spinel CdCr2S4
functional: GGA-PBEsol
lowest optical phonon at the zone centre (negative if imaginary): 95.35 cm⁻¹

β-PbO2 in P42/mnm, -0.8% uniaxial strain along [110]
functional: PET-OMat-S (machine-learned potential)
lowest optical phonon at the zone centre (negative if imaginary): -132.0 cm⁻¹